Computed values

tin (110) [I41/amd] on Nb5Te4 (100) [I4/m], fit 3 was studied in r2SCAN+rVV10, where its separation work equals 0.789 J/m^2, its minimum distance across the interface d_min equals 2.90 Å and its work function difference (film minus the substrate) equals 0.502 eV.

Within r2SCAN+rVV10 with HSE06 band edges, aluminum (110) [Fm-3m] deposited on lead zirconate (100) [Pbam], fit 4 (remark: this method failed a lab check: a barrier's change between two metals on one substrate) is found to have a Schottky barrier to the conduction band of 1.37 eV and a Schottky barrier to the valence band of 2.17 eV.